DFT results

TbRhSi3 in I4mm, -0.75% biaxial strain in the (001) plane by PBE -> out-of-plane strain ε⊥ for the (001) orientation 0.614 %
rhombohedral LaGaO3 in R-3c, -0.75% biaxial strain in the (0001) plane by MACE-MPA-0 (machine-learned potential) -> total energy per atom referenced to zero strain 1.528 meV per atom, mean in-plane stress (negative in compression) -2.718 GPa
InGa3Se4 in P3m1 by PBE+D3(BJ) -> density 5.168 g/cc, mean nearest-neighbour (NN) spacing 2.513 angstrom, unit cell dimension a 3.829 angstrom, c-axis lattice parameter 16.19 angstrom, average nearest-neighbor distance at the 3-coordinate Se site 2.524 angstrom
In3GaTeSe3 in P3m1, -1.2% biaxial strain in the (0001) plane by HSE06 -> computed Eg (direct) 0.834 eV
NaAlSi in P4/nmm by PET-OMat-S (machine-learned potential) -> lowest zone-centre optic mode frequency (negative when imaginary) 116.2 cm-1
InS, nanosheet by PBEsol -> ionization potential 6.40 eV
NiO in R-3m, +2% biaxial strain in the (0001) plane by BLYP -> magnetic moment per atom 0.00 μ_B/atom
Mo2S3Se in P3m1, +3% biaxial strain in the (0001) plane by PBE+D3(BJ) -> mean atomic volume 18.7 Å³/atom
wurtzite SiC, +1% biaxial strain in the (0001) plane by PET-OMAD-S (machine-learned potential) -> total energy per atom referenced to zero strain 3.839 meV per atom, mean in-plane stress (negative in compression) 5.770 GPa
LiMg2Pt in Fm-3m by PET-OMAD-S (machine-learned potential) -> isotropic aggregate VP 4.268 km/s, transverse sound velocity vt of the polycrystalline aggregate 2.312 km/s, Debye temperature from elastic constants 304.3 K
MnPt2CoB2 in Cm, +3.6% biaxial strain in the (001) plane by revPBE -> magnetic moment per atom 0.74 μ_B/atom
Mn2Ta2O7 in Fd-3m, spins alternating (001) planes by HSE06 -> computed Eg (direct) 3.881 eV, maximum spin magnetic moment on a single atom 4.633 Bohr magnetons